r2SCAN+D3(BJ) predicts that Ta2NbAsO10 [Amm2] (remark: doubtful) has a hole eff. mass (directional harmonic avg.) of 2.576 mₑ. PBE gives cubic perovskite AlBiO3 [Pm-3m] (at 10 GPa) (remark: doubtful) a hole eff. mass (directional harmonic avg.) of 1.218 mₑ. LDA predicts that Na5AgF6 [P2/m] (remark: doubtful) has a hole eff. mass (directional harmonic avg.) of 8.676 mₑ. revPBE predicts that chalcopyrite MgSiN2 (+1% uniaxial strain along [001]) (remark: doubtful: the differences between the cells may be largely numerical noise or rounding) has a hole eff. mass (directional harmonic avg.) of 1.462 mₑ. PBE predicts that GeSiO4 [C2] (+1.6% biaxial strain in the (001) plane, other dimensions held) (remark: doubtful) has a hole eff. mass (directional harmonic avg.) of 3.328 mₑ. rev-vdW-DF2 predicts that SnGeO2 [Cmc21] (at 1 GPa) has a hole eff. mass (directional harmonic avg.) of 1.024 mₑ. LDA gives CsCaBr3 [P63/mmc] a hole eff. mass (directional harmonic avg.) of 0.885 mₑ. PBEsol gives InAl3N4 [Cm] (remark: doubtful) a hole eff. mass (directional harmonic avg.) of 0.800 mₑ. PBE gives CdSn2O3 [C2/m] (-1.2% uniaxial strain along [010]) a hole eff. mass (directional harmonic avg.) of 1.991 mₑ, a ΔE vs. the undeformed cell of 1.121 meV per atom and a σ (uniaxial, tension positive) of -1.595 GPa. GLLB-SC predicts that double perovskite Cs2CuBiCl6 (at 2 GPa) has a hole eff. mass (directional harmonic avg.) of 0.457 mₑ. PBE gives ZrTiN2O [Cm] a hole eff. mass (directional harmonic avg.) of 0.862 mₑ. AM05 predicts that MgZn4O5 [Cm] (+2% biaxial strain in the (100) plane) has a hole eff. mass (directional harmonic avg.) of 0.573 mₑ. LDA predicts that Sc2Ge2Se5 [P-3m1] has a hole eff. mass (directional harmonic avg.) of 0.652 mₑ, a Voigt–Reuss–Hill shear modulus of 25.61 GPa, a VRH Young's modulus of 64.69 GPa, a C11 of 109.7 GPa and a C12 of 28.75 GPa. PBE gives PbCaHf2O6 [P4/mmm] (remark: doubtful) a hole eff. mass (directional harmonic avg.) of 1.483 mₑ. PBE predicts that spinel Hf3N4 has a hole eff. mass (directional harmonic avg.) of 0.661 mₑ. GLLB-SC gives SiSe2 [P6222] a hole eff. mass (directional harmonic avg.) of 0.944 mₑ.